According to TASK, V_O with added F near the a-Al2O3/a-SiO2 interface (in the amorphous Al2O3, 2.6 Å away from interface 1) (remark: one site in one model; shallow levels aren't counted; includes a wider rearrangement of the stack) has a thermodynamically stable charge state with E_F at the valence band maximum of amorphous Al2O3 of 1 e and an equilibrium defect charge in the n-type limit, E_F = E_C of amorphous Al2O3 of -1 e.